Computed values

Rh4Bi4Se3S [R3] was studied in PBEsol, where its calculated minimum direct energy gap equals 0.662 eV.
rhombohedral barium metatitanate [R3m] (-1.6% (11-20) biaxial strain) was studied in rigid-ion Morse (force field) (remark: doubtful), where its elastic strain energy equals 7.395 meV per atom and its half-trace of the in-plane stress tensor (compression negative) equals -5.892 GPa.